First-principles data

## Ag2BeSiO4 (space group Pc, No. 7)
r2SCAN results
heat of formation: -1.9 eV atom⁻¹

## CaLa2HfO6 (space group P21/c, No. 14)
r2SCAN results
heat of formation: -3.7 eV atom⁻¹

## Cs8La10N2S17 (space group Cm)
r2SCAN results
heat of formation: -2.1 eV atom⁻¹

## Rh3In5SiTe (space group Fmm2)
PBEsol results
heat of formation: -0.4 eV atom⁻¹